Calculations on orthorhombic neodymium rhodium germanide Nd3Rh2Ge2 in Pbcm with r2SCAN yield a ΔEf of -0.9 eV atom⁻¹.